DFT results

Task: estimate the PET-OMAD-S (machine-learned potential) result for As5BGa2In2 (No. 119).
Answer: shear modulus (Hill average) 33.79 GPa, Young's modulus (Hill average) 86.87 GPa, elastic constant C11 117.9 GPa, elastic constant C12 30.43 GPa, elastic constant C13 50.30 GPa and elastic constant C33 110.3 GPa